Q: What does r2SCAN give for Mn2Cu (space group C2/m, #12)?
A: The net moment is 0.00 μB/atom.